{"formula": "monoclinic gallium oxide", "case": "Li_Ga-Li_Ga associate, charge 0, on the Ga site with 4 O at 1.84 to 1.87 Å, atom: O with 1 O at 1.50 Å, 2 Ga at 1.96 to 2.14 Å and 1 Li at 2.05 Å, 2.1 Å from the defect", "xc": "r2SCAN ΔSCF", "remark": "such values missed their lab check", "initial-state part of the O 1s shift (relative to the same site in the perfect crystal) [eV]": 2.55}